Calculated properties

Y5SbP4 (space group Immm), under +6.75% shear between [010] and [001] by DFT-PBEsol (remark: without LO-TO splitting) -> highest-frequency Γ mode without LO–TO splitting 301 cm-1